Within DFT (PBE), W2TaMo (Ama2) (remark: doubtful: it includes the strain energy of another functional's geometry) is found to have an energy of mixing from WMo and WTa in the Ama2 structure of 10.21 meV/atom.